{"compound": "SnPb2SeTe2", "space_group": "#164", "system": "under uniaxial strain of +2.4% in the [11-20] direction", "method": "r2SCAN meta-GGA", "volume [Å³ per atom]": 32}
{"compound": "Sn2CSi", "space_group": "#160", "system": "(0001) biaxial strain, ε = +0.5%", "method": "GGA-PBE", "volume [Å³ per atom]": 22}